DFT results

Crystal	Symmetry	Case	Functional	Remark	Result
La8Sb3As2S3	C2/m, #12	-	MS1	-	formation enthalpy -1.73 eV per atom
In7P4As2Sb	Cm, #8	S replacing P (site 3 of 4), 1 of 12 replaced	mBEEF	-	theoretical E_gap (HOMO-LUMO) 0.000 eV
tungsten aluminum oxide WAlO4	C2/m, #12	Ta replacing Al, 16.7% Ta doping	r2SCAN meta-GGA	-	theoretical widest DOS gap near the Fermi level EF 1.218 eV; theoretical E_gap (HOMO-LUMO) 0.000 eV
ZrN	P-62m	-	HSE06 hybrid DFT	-	density of states within about 0.4 eV of the Fermi energy 0.449 states/eV per atom
cesium rubidium indium iodide Cs2RbInI4	P2/m, #10	neutral Rb antisite on the Cs site (site 2 of 2), relative to the pure elements, supercell of 32 atoms	HSE06 hybrid DFT	doubtful: it includes the strain energy of another functional's geometry	formation enthalpy 0.07 eV
Mg2Pd2Ga3 intermetallic	C2/m, #12	(001) surface, 6.2 Å thick film	GGA-PBEsol	-	density of states within about 0.2 eV of the Fermi energy 0.864 states/eV per atom
magnesium lead tin sulfide MgPb2Sn2S5	R3m, #160	(11-20) surface, 6.0 Å thick film	HSE06 hybrid DFT	-	IP 4.75 eV
platinum indium phosphide Pt4InP	P4/mmm, #123	neutral missing In atom, relative to the pure elements, supercell of 24 atoms	MS0	doubtful: it includes the strain energy of another functional's geometry	formation enthalpy 4.03 eV
In3Ga3SSe5	Cm, #8	-	r²SCAN+rVV10	-	formation enthalpy -0.66 eV per atom
ZrSSe	Pmn21, #31	2D slab, 1L nanosheet	r²SCAN+D3(BJ)	-	IP 6.27 eV
SrSiO3	Pm-3m	S substituting for O, 1 in 24	MS1	-	theoretical widest DOS gap near the Fermi level EF 2.773 eV; theoretical E_gap (HOMO-LUMO) 2.773 eV
platinum titanium silicide Pt4TiSi3	Cmm2, #35	-	PET-OMat-S (machine-learned potential)	-	highest phonon frequency at q = 0 for the cell used in the calculation 326.2 cm-1
potassium hafnium hydride K2HfH6	P-62m, #189	(10-10) surface, 21.7 Å thick film	GGA-PBEsol	-	IP 3.97 eV
Na3Ag2AuC6	C2/m	-	GGA-PBEsol	-	static relative permittivity 6.8
calcium hafnium platinum oxide Ca4HfPtO8	P2/m, #10	-	GGA-PBEsol	-	formation enthalpy -2.69 eV per atom
NbMnAs	P-62m	(10-10) surface, 11.1 Å film	HSE06 hybrid DFT	not the ground state	theoretical band-gap energy 0.00 eV